Computed values

According to r2SCAN+rVV10, PtThGe₃ (I4mm, No. 107) has a net magnetic moment μ of 0.00 Bohr magnetons per atom. At the DFT (r2SCAN) level, Sn₅Nb₂ (P1̄, No. 2) shows an enthalpy of formation of -0.04 eV per atom. According to DFT (r2SCAN), Zr₂Sb (I4/mmm, No. 139) has a crystal density of 7.42 g cm⁻³, an energy relative to competing phases of -26 meV/atom, an energy of cohesion of 5.39 eV per atom and a density of states at the Fermi level of 0.64 per eV per atom. At the r2SCAN+rVV10 level, Na3YBr6 (C2/m) shows a crystal density of 3.53 g cm⁻³ and an energy of cohesion of 3.59 eV per atom. At the DFT (PBEsol) level, U₃Tl₁₀K₂O₁₅ (Cm, No. 8) shows a mean atomic volume of 19.2 Å³ per atom. According to r2SCAN+rVV10, AlBa₂Ge (Pmmn, No. 59) has a max. atomic moment of 0.10 μ_B, a volume magnetization μ0M of 0.07 T, an absolute spin polarisation at the Fermi level of 8 % and an energy advantage of parallel spin alignment over the best alternative arrangement of 13.3 meV per magnetic atom. According to PET-MAD corrected by r2SCAN, by classical dynamics, NaBaPO4 (P3m1) (remark: an upper limit) has a base-10 logarithm of the sodium tracer diffusivity D* (or its upper bound) at 600 K and 2% vacancies on the Na sublattice, by MD using a DFT-corrected machine-learning potential of -7.79 cm²/s and a log σ_ion (or upper bound) for Na at T = 600 K and 2% Na-site vacancy concentration of -3.31 log₁₀ of S/cm. According to VASP (PBEsol), Mg-doped GaAs (10^19.25 cm⁻³) grown at 1000 °C with an anion share of 0.65 has a log₁₀ of the free-hole density nh in cm⁻³ of 19.25, an EA − EV of 0.0202 eV, a log₁₀ solid solubility (cm⁻³) of 20.01 and a chemical potential excess over saturation of -0.366 eV. According to DFT (r2SCAN), TiMoO₁₀P₂ (P4/n, No. 85) has a mean atomic volume of 11.8 Å³ per atom. According to r2SCAN+rVV10, the (100) face of cadmium iodide (CdI₂) (P2₁/c, No. 14) has an E_vac − E_VBM of 6.58 eV. According to DFT (r2SCAN), the (105) surface of BiTh2N2 (I4/mmm) has a surface energy σ of 1.02 J/m2. According to DFT (r2SCAN), Al₂SrGeO₆ (P1̄, No. 2) has a net magnetic moment μ of 0.00 Bohr magnetons per atom.